Calculated properties

La<sub>2</sub>RuGaO<sub>6</sub> (space group I4/m)
functional: MACE-MPA-0 (machine-learned potential)
E<sub>f</sub>: -2.51 eV/atom